Computed values

Compound  System  Functional  Remark  net Rh atom uptake per ALD cycle at 100 °C [atoms/nm²]  net Rh atom uptake per ALD cycle at 200 °C [atoms/nm²]
Rh(111) surface under thermal ALD of Rh with [RhCl(CO)2]2, NH3 and H2 supplied in turn  doses: 10 Pa for 2 s then 100 Pa for 10 s then 100 Pa for 10 s, with 5 s purges  a mean-field microkinetic model on optB88-vdW//rev-vdW-DF2 (worse than guessing on published processes)  this model missed its lab check; the model has no sink for the precursor's carbon, so any that stays limits growth; self-limited growth  0.57  4.5